HSE06 predicts that Sc2TeS (space group P6_3/mmc) (remark: without LO-TO splitting) has an ω_max(Γ) of 350 cm^-1.
HISS gives TaRu3Al2 (space group P4/mmm) (on the lattice of TaRu3In2) a calculated electronic band gap of 0.0 eV.
MACE-MPA-0 (machine-learned potential) gives Pd4InGaAl4 (space group C2/m) (at 6 GPa) an atomic volume of 16 Å³ per atom.
HISS predicts that ZrInAl2 (space group I-4m2) has an atomic volume of 19 Å³ per atom.
PBEsol predicts that Ba2La2AsP (space group Imma) has an atomic volume of 31 Å³ per atom.
r2SCAN predicts that LuHTeSe (space group Pm) has a CBM effective mass of 0.72 m_0.
r2SCAN gives ZrScRh10 (space group C2/m) (-2.25% uniaxial strain along [100]) an atomic volume of 15 Å³ per atom.
BEEF-vdW gives MgBePb2As4 (space group I-4) a lowest Γ-point phonon frequency excluding acoustic modes (imaginary reported as negative) of 48.85 cm^-1.
PBEsol predicts that Li4OCl2 (space group I4/mmm) (remark: doubtful) has a hole effective mass mh* harmonically averaged over directions of 1.817 m_0.
PBEsol gives CsNbTeO6 (space group P312) (remark: without LO-TO splitting) an ω_max(Γ) of 701 cm^-1.
PET-MAD-S 1.6 (machine-learned potential) gives LaAlGa2 (space group P-3m1) an atomic volume of 23 Å³ per atom.
r2SCAN gives La3Y3Al2C2 (space group Fmmm) an atomic volume of 26 Å³ per atom.
r2SCAN predicts that SrLaNi4 (space group F-43m) has an atomic volume of 16 Å³ per atom.
PET-OMAD-S (machine-learned potential) predicts that K2MgZnF6 (space group Fm-3m) has an atomic volume of 13 Å³ per atom.
LAK predicts that Th4N4Br3Cl (space group I4mm) (remark: doubtful: it includes the strain energy of another functional's geometry) has a formation energy from the elements of -2.4 eV per atom.
LC-ωPBE predicts that K2AuCoO4 (space group Pm) has a calculated electronic band gap of 9.4 eV.